First-principles data

We ran SevenNet-0 (machine-learned potential) on the Ag-Bi compound Ag7Bi3 [C2/m] and found that its E_form is 0.06 eV atom⁻¹.

When C6H4BClF3PO2 [C2/c] is calculated with rVV10, the K0 is 8 GPa.

We ran SCAN+rVV10 on the Na-Li-Ca-Bi compound Na2Li2CaBi2 [R-3m] and found that its average electron effective mass is 0.07 m0.

When ordered Pb2SnSe0.5Te2.5 [P3m1] is calculated with r²SCANh, the calculated bandgap energy is 0.86 eV.

We ran HSE12s on the Co-Au compound CoAu7 [I4/mmm] and found that its DOS near EF (about ±0.4 eV) is 0.233 states/eV per atom and its largest single-site spin moment (m_max) is 2.096 μ_B.

We ran MACE-MPA-0 (machine-learned potential) on the Mn-Cu compound Mn3Cu5 [P2/m] and found that its Voigt–Reuss–Hill shear modulus is 47.85 GPa, its VRH Young's modulus is 126.4 GPa, its maximum zone-centre vibrational frequency of the computational cell is 231.0 cm^-1, its Poisson's ratio from the Hill-averaged bulk and shear moduli is 0.320, its longitudinal wave velocity of the polycrystalline aggregate is 4.834 km s⁻¹ and its polycrystalline shear wave velocity is 2.485 km s⁻¹.

We ran GGA-PBEsol on the Ir-Pd compound Ir3Pd [Pmmn] (remark: without LO-TO splitting) and found that its top zone-centre optical mode is 221 cm^-1.

When the Sr-Rh-Al compound Sr2RhAl [R3m] is calculated with GGA-PBEsol, the elastic stiffness c13 is 11.58 GPa, the elastic stiffness c33 is 29.90 GPa, the elastic stiffness c44 is 5.03 GPa, the Poisson's ratio from the Hill-averaged bulk and shear moduli is 0.358, the longitudinal wave velocity of the polycrystalline aggregate is 3.112 km s⁻¹ and the polycrystalline shear wave velocity is 1.462 km s⁻¹.

We ran PET-MAD-S 1.6 (machine-learned potential) on Pb2S4SeZn3 [R3m] (remark: without LO-TO splitting) and found that its top zone-centre optical mode is 321 cm^-1.

We ran LDA on AgBiNi3Sb2 [Cm] and found that its DOS near EF (about ±0.2 eV) is 0.448 states/eV per atom.

When Ga4BAs4Sb [R3m] is calculated with MACE-MPA-0 (machine-learned potential), the K0 is 66 GPa.

When Sc3SiS2 [Immm] (+1% biaxial strain in the (001) plane) is calculated with r²SCAN, the a-axis lattice constant is 3.777 Å, the unit-cell edge length b is 5.354 Å, the c is 11.25 Å, the crystal density is 3.314 g/cc, the mean nearest-neighbor separation is 2.656 Å and the shortest bond length from S to its first coordination sphere is 2.666 Å.

We ran MACE-MPA-0 (machine-learned potential) on Fe2SnSi [P4/mmm] and found that its K0 is 117 GPa.

When the Sc-Ag-Ni-Ga compound ScAgNiGa [P-6m2] is calculated with PET-OMat-S (machine-learned potential), the volume is 16.7 Å^3/atom.

When TiSe3 [Cmcm] (+2.4% biaxial strain in the (010) plane) is calculated with LDA, the DOS near EF (about ±0.2 eV) is 0.119 states/eV per atom.

We ran HSE12 on the vanadium selenide V5Se2 [I4/mmm] (sheared by +1.5% between the [100] and [001] axes) and found that its DOS near EF (about ±0.2 eV) is 0.488 states/eV per atom.